Task: estimate the GAM result for LiO2Cl in C2/c.
Answer: mean electronic relative permittivity 3.097 and long-wavelength refractive index (mean over directions) 1.760